First-principles data

amorphous Si3N4, reaction Si-N + NH3 → Si-NH2 + H-N of one molecule with one Si-N bond, at one 1.65 Å bond picked for a low transition state and for a low product, with the attacked Si bonded to 4 N, and the leaving N to 3 Si at angles of 118° and 132° to the bond; r2SCAN on r2SCAN+rVV10 geometries (remark: the same calculation in r2SCAN+rVV10 missed its lab check on reaction energies; a learned potential made the glass; the attacked bond doesn't fully break); reaction energy (from the free gas and the empty glass, negative if favourable) 0.05 eV
a-InGaO (In:Ga = 2:1), O atom (bonded to 3 In and 1 Ga; 3.35 Å from the defect) at an O vacancy (charge +2; the missing O was bonded to 3 In and 1 Ga; nearest metals In at 2.1 Å, Ga at 2.1 Å, In at 2.4 Å, In at 2.7 Å and Ga at 3.1 Å); DFT (r2SCAN) (remark: such values missed their lab check; a learned potential made the glass); quadrupole coupling C_Q of ¹⁷O -2.93 MHz; field-gradient asymmetry η 0.79
a-InZnO (In:Zn = 1:3), O atom (of a hydroxyl; neighbours Zn at 2.16 Å (which has 4 O), In at 2.25 Å (5 O), Zn at 2.26 Å (5 O); H at 0.974 Å; 0.97 Å from the defect) at interstitial H (charge +1; as a hydroxyl; nearest metals Zn at 2.2 Å, Zn at 2.3 Å, In at 2.7 Å, In at 2.8 Å and Zn at 2.9 Å); LAK on r2SCAN geometries (remark: such values missed their lab check; a learned potential made the glass); quadrupole coupling C_Q of ¹⁷O -5.89 MHz; field-gradient asymmetry η 0.24
amorphous SiO2 with 4.1 OH per nm², etch step (*O)Si(OH)3 + H2O(g) → *OH + Si(OH)4(g) (H2O breaking the last Si-O back bond; once the site has reacted with 2 H2O), at the Si that starts bonded to O at 1.61, O at 1.61, O at 1.63 and O at 1.65 Å, whose 1.63 Å bond breaks, 1.45 nm² cell; RPBE//r2SCAN+rVV10 (remark: not checked against measurements; a better way to the gas may need less; one patch of a glass that a learned potential made; one site of one small amorphous model; the surface is metastable, as it has a lower form); desorption energy of the gaseous product 0.36 eV
the gas-phase dissociative electron attachment e⁻ + MgMeCl → MgMe + Cl⁻; r2SCAN-D4//ωB97X-D3(BJ) (remark: not checked against measurements); thermochemical threshold energy at 0 K 1.27 eV
interstitial O near the interface of amorphous Al2O3 on amorphous InGa3Zn2O8, 0.9 Å into the amorphous InGa3Zn2O8 from interface 2, bonded to 1 Al + 1 In + 1 O at charge +2, bonded to 1 Ga + 1 In + 1 Zn at charge -2, Fermi level at the VBM of amorphous InGa3Zn2O8, against O2 molecules; HISS (remark: one site in one model; not converged with the cell's size; not checked against measurements); formation energy (charge +2) -1.52 eV
tricarbonyl(1,3-cyclohexadiene)ruthenium adsorbed on TiN(111), with a full layer of O in the places of the next N, and H on one O in three, intact molecule, surface coverage 1.08 nm^-2; r2SCAN+rVV10 (remark: an idealized termination); deformation energy of the surface 0.04 eV; deformation energy of the adsorbate 0.06 eV; interaction energy of the deformed adsorbate and surface -0.97 eV; nonlocal dispersion term of the adsorption energy -0.55 eV
zinc-blende ZnS (#216), (V_Zn + V_Zn) complex, energetically preferred configuration in each charge state; hybrid DFT (HSE06) (remark: the pair may not be bound; not checked against measurements); slope of the formation energy with tensile biaxial strain in the (001) plane (charge -3, Fermi level at the valence band top, minimum over orientations) 39 meV/%; slope of the formation energy with tensile biaxial strain in the (001) plane (charge -3, Fermi level at the valence band top, maximum over orientations) 50 meV/%; slope of the formation energy with tensile strain under uniaxial stress along [110] (charge -3, Fermi level at the valence band top, minimum over orientations) 10 meV/%; slope of the formation energy with tensile strain under uniaxial stress along [110] (charge -3, Fermi level at the valence band top, maximum over orientations) 41 meV/%
α-beryllium oxide, B_Be, energetically preferred configuration in each charge state; DD-r2SCAN (remark: not checked against measurements); lowest principal value of the elastic dipole (positive if it expands the crystal) (charge -3, Fermi level at the valence band top) 13.6 eV; middle principal value of the elastic dipole (positive if it expands the crystal) (charge -3, Fermi level at the valence band top) 27.6 eV; highest principal value of the elastic dipole (positive if it expands the crystal) (charge -3, Fermi level at the valence band top) 47.4 eV
gas-phase reaction Ti(OtBu)4 + H2O → Ti(OH)(OtBu)3 + tBuOH; transition-state theory on ωB97M-V//PBE0-D3(BJ) (remark: not checked against measurements; the barrier from the reactants' complex may be much higher); log10 of the rate per molecule in s⁻¹ under 100 Pa of the co-reactant (200 °C) -1.6; log10 of the rate per molecule in s⁻¹ under 100 Pa of the co-reactant (300 °C) -1.1; log10 of the rate per molecule in s⁻¹ under 100 Pa of the co-reactant (400 °C) -0.7
amorphous multicomponent oxide with In, Ga and Zn cations in a mole ratio of 3:1:1, O atom (bonded to 4 In; 3.75 Å from the defect) at an O vacancy holding one H (charge -1; as H on metal; the missing O was bonded to 3 In; nearest metals In at 1.8 Å, In at 2.0 Å, In at 2.5 Å, Zn at 2.6 Å and In at 3.6 Å); LAK on r2SCAN geometries (remark: such values missed their lab check; a learned potential made the glass; metals trap two of the electrons, and in HSE06 such forms are almost never as stable as charge +1); quadrupole coupling C_Q of ¹⁷O -1.28 MHz
ZrO2 (polar orthorhombic, Pca2_1) co-doped with Gd on 3.12% and Sc on 3.12% of cation sites, with charge-compensating vacancies on 1.56% of the O sublattice, fully relaxed, single Zr30GdScO63 SQS; r2SCAN+rVV10; mean Bader charge of Gd 2.21 e; mean Bader charge of Zr 2.69 e; mean Bader charge of Sc 2.10 e; mean Bader charge of O -1.35 e
amorphous InGaZnO4 (cooled at 270 K/ps), O atom (bonded to 1 In and 2 Ga; 3.52 Å from the defect) at an O vacancy holding one H (charge -1; as H on metal; the missing O was bonded to 2 In and 1 Ga; nearest metals Zn at 1.5 Å, In at 1.9 Å, Zn at 2.1 Å, Zn at 2.6 Å and Ga at 3.0 Å); LAK on r2SCAN geometries (remark: such values missed their lab check; a learned potential made the glass; metals trap two of the electrons, and in HSE06 such forms are almost never as stable as charge +1; includes a lasting rearrangement of the glass); quadrupole coupling C_Q of ¹⁷O 3.01 MHz
cyclo[C(CHC)CCHCHCH] adsorbed on Ir(111); rev-vdW-DF2; shortest bond from adsorbate C to surface Ir 1.99 Å; longest C-C bond length within the adsorbate 1.52 Å
the gas-phase dissociative ionization e⁻ + C2F5COF → CF3CFCFO⁺ + F + 2 e⁻, parent molecule: pentafluoropropionyl fluoride; PBE0-D3(BJ)//ωB97X-D3(BJ); thermochemical threshold energy at 0 K 14.68 eV
t-Hf0.5Zr0.5O2:Al (P42/nmc) with 6.25% Al on the cation sublattice and 1.56% charge-compensating V_O on the O sublattice, coherent with the (001) plane of the polar phase at -3% biaxial strain, in its own most stable orientation, one SQS supercell (Hf15Zr15Al2O63); r2SCAN+rVV10 (remark: this method missed its lab check; the tetragonal cell is distorted, and is tetragonal only on average); mean static permittivity (at fixed strain) 30.5; static permittivity normal to the film (at fixed strain, with its fourfold axis along the film's normal) 18.1; lowest principal static permittivity (at fixed strain) 18.1; middle principal static permittivity (at fixed strain) 34.7; highest principal static permittivity (at fixed strain) 38.8
subsurface F_i in WSi2(112) (tetragonal, Si termination), F coverage of 1.2 atoms/nm², most favorable site at most 2.15 Å beneath the surface; RPBE on rescaled rev-vdW-DF2 geometries (remark: the same calculation in rev-vdW-DF2 missed its lab check on pure metals); absorption energy (F taken from gaseous HF minus ½ H2, negative if exothermic) 2.81 eV; energy relative to F on the surface 4.46 eV
Cu2Ge2Y (#139), structure optimized with r2SCAN; LAK; mean Fermi velocity 8.44 ×10⁵ m/s
silicon, (N_i + O_i) complex, charge -1, Cs symmetry, local vibrational mode: the 3rd highest of 5, mainly a stretch of Si-N; HSE06 at r2SCAN's lattice; harmonic wavenumber (64-site cell, one k-point) 798 cm-1
wurtzite AlN doped with 8.33% Y on the cation sites, single-domain (0001) epitaxial film, +3% biaxial strain, alloy modeled by one Al44Y4N48 SQS; r2SCAN+rVV10; clamped-ion piezoelectric constant e33 -0.29 C/m²; internal-strain part of the piezoelectric constant e33 2.61 C/m²; clamped-ion elastic constant C33 389 GPa
a-InZnO (In:Zn = 1:5), 12 non-hydroxyl O atoms (those within 4 Å of the defect) at interstitial H (charge +1; as a hydroxyl; nearest metals Zn at 2.5 Å, Zn at 2.5 Å, Zn at 2.6 Å, Zn at 2.7 Å and Zn at 2.8 Å); DFT (r2SCAN) (remark: not checked against measurements; a learned potential made the glass; includes a lasting rearrangement of the glass; without the cell's charged background, about 0.2 eV higher per unit of positive charge); mean initial-state O 1s binding-energy shift (relative to the same atoms without the defect) 0.11 eV
SiCl3I* → SiCl3* + I* step on ruthenium/silicon-terminated CsCl-type RuSi(110); rev-vdW-DF2; Si-I distance in the transition state (breaking bond) 2.64 Å; magnitude of the transition state's imaginary frequency (rigid slab) 75 cm-1; net Bader charge on the adsorbate in the transition state -0.10 e; zero-point correction to the forward barrier -0.03 eV
vacant O site with H and F introduced, near the interface of amorphous Al2O3 on amorphous InGaZnO4, at a depth of 1.5 Å in amorphous InGaZnO4 from interface 1; DFT (r2SCAN) (remark: one site in one model; a nearby site is lower; a lower state of another sort isn't counted; a lower structure may be missing; not checked against measurements); passivation reaction energy (negative if exothermic) exchanging atoms with H2 molecules and F2 molecules (Fermi level at mid-gap of amorphous InGaZnO4) -5.46 eV; passivation reaction energy (negative if exothermic) from HF (Fermi level at mid-gap of amorphous InGaZnO4) -2.64 eV
HCN* dissociation to CN* + H* on the CoSi2(110) surface exposing both Co and Si; r2SCAN+rVV10//rev-vdW-DF2 (remark: not checked against measurements); reaction energy (each species adsorbed separately) 0.22 eV